When YNb3O6 (space group P6322) (temperature: 300) is calculated with Boltzmann equation in r2SCAN, the directionally averaged lattice contribution to the thermal conductivity at room temperature (DFT, r2SCAN) is 27.0 W/(m·K), the lowest directional κ_L at room temperature (r2SCAN, phonon BTE) is 11.73 W/(m·K), the ratio of largest to smallest principal lattice thermal conductivity at room temperature from the phonon Boltzmann equation at the r²SCAN level is 2.95, the average frequency-normalised phonon linewidth at room temperature (Boltzmann transport, r2SCAN) is 0.45 % and the Wigner coherence term as a fraction of the total lattice thermal conductivity at room temperature (r2SCAN, Boltzmann transport) is 1.35 %.

When Ge2O3Se (space group C2) is calculated with r2SCAN+rVV10, the net magnetization is 0.00 μB per atom.

When SrMo5O8 (space group P21/c) is calculated with r²SCAN, the net magnetization is 0.00 μB per atom.

When Ga3Se2O8F5 (space group C2/c) is calculated with HSE, the formation enthalpy is -1.63 eV atom⁻¹.

We ran r2SCAN+D4 on Al4Hf2C5 (space group R-3m) and found that its calculated bandgap is 0.00 eV.

When CdZnO2 (space group P3m1) is calculated with HSE, the calculated bandgap is 1.51 eV.

We ran r²SCAN on Nb2CaCN2 (space group P-3m1) and found that its B_0 is 235 GPa.

We ran r2SCAN+rVV10 on HfBi2O4S (space group P21/c) and found that its volume is 15.2 A^3/atom.